Li segregated at the Σ5 (310)[001] symmetric tilt grain boundary in bcc Mo (substitutional at the most compressed Mo site, one solute per 0.78 nm²) was studied in r2SCAN (remark: this method missed its lab check), where its energy change on moving the solute from a substitutional site in bulk Mo to the segregation site equals 0.06 eV.
Within r2SCAN, Hf at the coincidence-site interface joining Mo(001) to TiN(001) (substitutional solute on the Mo sublattice at 2.9 Å from the interfacial plane, 0.79 nm² per solute, 8:9 supercell matching, rotation 45°, in-plane strain in TiN of -0.7% and -0.7%) (remark: not checked against measurements; an idealized interface, with no sites tried inside the TiN) is found to have an energy change on moving the solute from a substitutional site in bulk Mo to the segregation site of 0.05 eV.